DFT results

cubic Mn₃WN₄ in P-43m was studied in HSE06 hybrid DFT, where its computed least direct gap equals 2.09 eV. Within HSE06 hybrid DFT, orthorhombic Mg₂PdO₄ in Imma is found to have a computed least direct gap of 2.53 eV. Within HSE06 hybrid DFT, monoclinic Cs₂(H₃PO₄)(SeO₄) in P2₁/c is found to have a computed least direct gap of 6.51 eV. orthorhombic Mn₂Si₃O₈ in P222₁ was studied in HSE06 hybrid DFT, where its computed least direct gap equals 2.18 eV.